## tetragonal Sc3Rh2Pt in P4/mmm
r²SCAN results
remark: doubtful: the k-mesh, or the interpolation on it, may be too coarse
V/N: 17 Å^3/atom

## Sn2VMo2Te10 in P-3m1
optB86b-vdW results
magnetization M: 0.1 μB/atom